Crystal, Symmetry, Case, Theory, Result
triclinic CoMnF8 (cobalt manganese fluoride), "P-1, triclinic", element: Li, r²SCAN+U, mean binding energy of Li in the voids 6.99 eV per atom; mean voltage on filling with Li 6.99 V; swelling on filling with Li 27.4 %; Li atoms taken up per formula unit 1; energy above rivals once filled with Li 14 meV per atom
MnO2, Cmcm, element: Li, r²SCAN+U, mean binding energy of Li in the voids 4.29 eV per atom; mean voltage on filling with Li 4.29 V; swelling on filling with Li 12.2 %; Li atoms taken up per formula unit 0.5; energy above rivals once filled with Li 73 meV per atom
orthorhombic CoGeF8, "Imm2, orthorhombic", element: Li, r²SCAN+U, mean binding energy of Li in the voids 6.96 eV per atom; mean voltage on filling with Li 6.96 V; swelling on filling with Li 7.3 %; Li atoms taken up per formula unit 1; energy above rivals once filled with Li 52 meV per atom
cubic GdCu6O8Cl, "Fm-3m, cubic", -, r2SCAN, mean binding energy of Li in the voids 2.49 eV per atom; swelling on filling with Li 5.9 %; mean voltage on filling with Li 2.49 V; Li atoms taken up per formula unit 1; energy above rivals once filled with Li 52 meV per atom
monoclinic nickel dichromate, "P21, monoclinic", element: Li, r²SCAN+U, mean binding energy of Li in the voids 3.44 eV per atom; mean voltage on filling with Li 3.44 V; swelling on filling with Li -2.0 %; energy above rivals once filled with Li 93 meV per atom; mean voltage of filling it with Li 3.44 V
tetragonal LiTiVO4 (lithium titanium vanadium oxide), "P4122, tetragonal", element: Li, r2SCAN, mean binding energy of Li in the voids 1.69 eV per atom; mean voltage on filling with Li 1.69 V; swelling on filling with Li -0.8 %; Li atoms taken up per formula unit 1; energy above rivals once filled with Li -15 meV per atom
triclinic NaMoO3 (sodium molybdenum oxide), "P-1, triclinic", element: Li, r²SCAN+U, mean binding energy of Li in the voids 2.11 eV per atom; mean voltage on filling with Li 2.11 V; swelling on filling with Li 1.7 %; Li atoms taken up per formula unit 0.5; energy above rivals once filled with Li 63 meV per atom
triclinic CrAs2O7, "P1, triclinic", element: Li, r²SCAN+U, mean binding energy of Li in the voids 5.00 eV per atom; mean voltage on filling with Li 5.00 V; swelling on filling with Li 5.1 %; Li atoms taken up per formula unit 1; energy above rivals once filled with Li -13 meV per atom
monoclinic MgFeF6 (magnesium iron fluoride), "C2, monoclinic", element: Li, r²SCAN+U, mean binding energy of Li in the voids 6.67 eV per atom; mean voltage on filling with Li 6.67 V; swelling on filling with Li 3.0 %; Li atoms taken up per formula unit 1; energy above rivals once filled with Li 13 meV per atom
AlCrO3(AsO4), P1, element: Li, r²SCAN+U, mean binding energy of Li in the voids 4.06 eV per atom; mean voltage on filling with Li 4.06 V; swelling on filling with Li -2.5 %; Li atoms taken up per formula unit 1; energy above rivals once filled with Li 50 meV per atom
NiMoF6, R-3, element: Li, r²SCAN+U, mean binding energy of Li in the voids 3.71 eV per atom; mean voltage on filling with Li 3.71 V; swelling on filling with Li 4.1 %; Li atoms taken up per formula unit 1; energy above rivals once filled with Li 17 meV per atom
orthorhombic copper(II) chromate, "Cmcm, orthorhombic", element: Li, r²SCAN+U, mean binding energy of Li in the voids 3.58 eV per atom; mean voltage on filling with Li 3.58 V; swelling on filling with Li 5.6 %; Li atoms taken up per formula unit 0.5; energy above rivals once filled with Li 25 meV per atom